Compound; Symmetry; Case; Theory; Remark; Result
diamond cubic Si; Fd-3m; Ge on Si's site next to N on Si's site, charge 0, spin 1/2, about C3v symmetry, nucleus: Si with 4 Si at 2.35 Å, 3.77 Å from the atom with the most spin, mean of 3 alike; r2SCAN on HSE06 geometries; sensitive to the k-mesh; ∫(ρ↑ − ρ↓) dV over the atom's Voronoi cell 0.034 electrons
4H-SiC; -; H–O complex (H_i–O_i), 4H polytype, charge 0, spin 1/2, about C1 symmetry, nucleus: Si with 3 C at 1.83 to 1.89 Å and 1 O at 1.87 Å, with the most spin; HSE06; this charge is never the stable one; "∫(ρ↑ − ρ↓) dV over the atom's Voronoi cell 0.210 electrons; s-projected spin magnetization within the atom's PAW sphere 0.006 electrons; PAW-sphere p spin population of the atom 0.073 electrons; atomic d spin population ρ_d (PAW sphere) 0.017 electrons"